Formula	Case	Theory	Remark	Result
Pt(MeCp)Me3 adsorbed on Si0.5Ge0.5(100)-(2×1), with one H on each dimer atom	not dissociated, surface concentration 0.82E14 cm-2	ωB97M-V//r2SCAN+rVV10	not checked against measurements; one random arrangement of the alloy	electronic adsorption energy ΔE_ads, exothermic negative -0.67 eV
antipolar orthorhombic (Pbca) Hf0.5Zr0.5O2 with Si on 6.25% of the cation sites	clamped to the polar phase's (111) plane at 0% biaxial strain, in its own lowest orientation, one quasi-random Hf15Zr15Si2O64 cell	HSE06 on r2SCAN+rVV10 geometries	not checked against measurements	ΔE relative to the polar Pca2_1 film 32.6 meV per formula unit
CH3CH2CH2CH* dissociation to CH3CH2CH2C* + H* at the (111) surface of nickel	-	rev-vdW-DF2	this method missed its lab check	transition-state energy relative to the adsorbed reactant 0.16 eV
aqueous conversion of [WO2(C2H4O2)2(OH)2] (distorted octahedral, singlet, ligand bound by 2 carboxyl O, protonated at carboxyl O ×2) to [WO(C2H3O2)(C2H4O2)(OH)3] (octahedral, singlet, ligand bound by 2 carboxyl O, protonated at carboxyl O)	balanced by liquid water; ligand, in any protonation state: acetate	r2SCAN-D4/SMD//B3LYP-D4 with no outer waters	not checked against measurements	standard free energy change ΔG° at 25 °C 5.2 kJ mol⁻¹